DFT results

ZnGa₂TiN₄ [Pc] was studied in Boltzmann equation in r²SCAN, where its wave-like tunneling fraction of the lattice thermal conductivity at 300 K from the Boltzmann transport equation with r2SCAN equals 0.0 %, its BTE-calculated mean phonon thermal conductivity κph at 300 K using the r²SCAN functional equals 53.96 W/mK, its κL anisotropy (max/min) at 300 K from the r²SCAN phonon BTE equals 1.10, its minimum over directions of the r2SCAN lattice thermal conductivity (LTC) at 300 K equals 51.70 W/mK and its mean ratio of phonon line width to phonon frequency at 300 K (DFT-BTE, r2SCAN) equals 0.6 %.